Within r2SCAN ΔSCF on r2SCAN+rVV10 geometries, an F atom (bonded to Ta; one of 3 alike) of intact adsorbed TaF5 on am-HfO<sub>2</sub> with a surface OH concentration of 6.7 per nm² (areal coverage of 0.84 per square nanometer) (remark: its lab check passed, but had no case like this; one small patch, and a learned potential made the glass) is found to have a F 1s core-level binding energy (CLBE, from the surface's pre-adsorption vacuum level, aligned to one measured peak) of 689.71 eV.